Simulation summary

Task: estimate the r2SCAN result for Ba₂ZnSb₂ [Ibam].
Answer: calculated minimum direct band gap 0.78 eV

Q: What does HSE06 give for AcOBr [P4/nmm]?
A: The calculated minimum direct band gap is 5.37 eV.

Q: What does r²SCANh give for Ag₃NbTe₄ [P4̄3m]?
A: The calculated minimum direct band gap is 2.09 eV and the density is 5.77 g cm⁻³.

Task: estimate the HSE06 result for Mg₂Au₃PaO₆ [C2/m].
Answer: calculated minimum direct band gap 2.96 eV

Task: estimate the HSE06 result for GaAlWO6 [P312].
Answer: calculated minimum direct band gap 4.10 eV

Q: What does r2SCAN give for α-quartz GeO₂ [P3₁21]?
A: The calculated minimum direct band gap is 4.28 eV.
In the lab, it shows a band gap of 6.6 eV (hexagonal, quartz type).

Q: What does HSE06 give for ZnTiN₂ [Pmc2₁]?
A: The calculated minimum direct band gap is 3.75 eV.

Q: What does r²SCAN+rVV10 give for AgAlGeSe4 [I-4]?
A: The calculated minimum direct band gap is 2.00 eV.